Computed values

Formula & Theory & Remark & Free energy of adsorption with harmonic vibrational contributions at 200 °C and 10 Pa [eV] & Free energy of adsorption with harmonic vibrational contributions at 300 °C and 10 Pa [eV] & Free energy of adsorption with harmonic vibrational contributions at 400 °C and 10 Pa [eV] \\
\hline
CH$_{2}$CCHNH$_{2}$ on the θ-CuAl$_{2}$(101) surface terminated by Al and Cu & optB88-vdW//rev-vdW-DF2 & the same calculation in rev-vdW-DF2 missed its lab check on binding energies & -0.71 & -0.41 & -0.11 \\